First-principles data

Task: estimate the r²SCAN result for rhombohedral EuCaNCl [R3m, No. 160].
Answer: VB1–VB2 splitting in the spin channel of the VBM 0.00 eV and energy spacing ΔE between the α- and β-spin valence-band tops 2.31 eV

Task: estimate the r²SCAN result for orthorhombic CuTmB5O10 [Ibam, No. 72].
Answer: elastic shear modulus 64.9 GPa, elastic modulus 169 GPa, lateral contraction ratio ν 0.30, density 4.50 g/cm3, bulk modulus under hydrostatic loading 110 GPa and elastic anisotropy index Aᵁ 4.3

Task: estimate the r²SCAN result for tetragonal Hg2ZrMg [P4/mmm, No. 123].
Answer: Drude plasma frequency 5.48 eV, RMS Fermi velocity 6.75 ×10⁵ m/s, ρ·λ 11.6 ×10⁻¹⁶ Ω m², lowest Drude plasma frequency 4.88 eV, largest intraband plasma frequency 5.75 eV and electrical resistivity times electron mean free path (ρ·λ) for transport along the best axis 10.3 ×10⁻¹⁶ Ω m²

Task: estimate the r²SCAN result for CaNi2Zn3 [P6/mmm].
Answer: N(EF) 0.46 per eV per atom

Q: What does r²SCAN give for Cr4O2SeS [Pm]?
A: The 3d orbital population per Cr atom (occupied states) is 4.6, the occupied Cr 3d band center relative to the valence band maximum is -1.92 eV, the 2p orbital population per O atom (occupied states) is 5.1, the occupied O 2p band center relative to the valence band maximum is -5.45 eV, the 4p orbital population per Se atom (occupied states) is 4.8 and the occupied Se 4p band center relative to the valence band maximum is -4.12 eV.

Task: estimate the HSE06 result for low-temperature orthorhombic NiLa2O4.
Answer: computed min. direct gap 3.97 eV

Q: What does r²SCAN give for TlTiSbO6 [P312]?
A: The ab-plane hole mass is 7.9 m₀ and the c-axis hole mass mh,c is 1.9 m₀.

Task: estimate the r²SCAN+U result for monoclinic V6SrO11 [Cc, No. 9].
Answer: VB effective density of states at 300 K 6.9e+20 cm⁻³, VB1–VB2 splitting in the spin channel of the VBM 0.00 eV and energy spacing ΔE between the α- and β-spin valence-band tops 0.03 eV